Calculated properties

HSE06 gives a W–Y defect pair (W(Hf)–Y(Hf)) in monoclinic hafnia (charge 0, spin 1/2, about C1 symmetry, nucleus: W with 7 O at 1.92 to 2.22 Å, part of the defect and with the most spin) (remark: transition-metal guests' couplings missed their lab check; the orbital term is left out, and may be large; the isotropic part lacks core polarization; in a test radical the isotropic part was over 25% off the all-electron value) a ¹⁸³W anisotropic HFCC (A∥ − A_iso)/2 of 37.3 MHz.